DFT results

crystal; space group; case; theory; remark; calculated HOMO-LUMO energy gap ΔEHL [eV]
monoclinic LiScTe4; P21/c; Sb_Te defect (next to 1 Li, 2 Sc and 1 Te), 1 out of 16; DFT-PBEsol; doubtful: the moment doesn't fit the electron count, so bands are partly filled on this k-mesh; 0.000
orthorhombic carbon; Fmmm; P_C defect, 1 out of 48; SCAN; -; 0.000
monoclinic BiIn2SbTe6; Cm; Pb_In defect (site 2 of 2), 1 out of 6; PBE+D3(BJ); -; 0.000
tetragonal ordered W0.5Mo0.5O3; P4mm; -; DFT-PBE; -; 0.107
hexagonal ordered GaTe0.5S0.5; P-6m2; ε_biaxial = +1.5%, strain plane (0001) in the ordered-cell basis; LDA (VWN); -; 0.045
trigonal ordered WS0.5Se1.5; P3m1; Fe_W defect (next to 6 Se), 25% Fe doping; rev-vdW-DF2; doubtful: the moment doesn't fit the electron count, so bands are partly filled on this k-mesh; 0.000
hexagonal ordered W0.5Mo0.5Te2; P-6m2; neutral Cu_i defect, 24-atom simulation cell; optB88-vdW; -; 0.000
trigonal Si3CGe2; P3m1; neutral Cu_i defect, 36-atom simulation cell; DFT-PBE; -; 0.000
hexagonal Ca4Sb2Se; P-6m2; Sn_Sb defect, 25% Sn doping; DFT (LDA); doubtful: the moment doesn't fit the electron count, so bands are partly filled on this k-mesh; 0.000
In3Ga2P4As; Cm; Si substituting for P (site 2 of 4), 1 in 12; RPBE; -; 0.000
hexagonal ordered W0.5Mo0.5STe; P-6m2; Se_S defect, 1 out of 8; DFT-HSE06; -; 0.000
Co4GeSi3; R3; neutral N interstitial, 32-atom cell; DFT-PBE; -; 0.000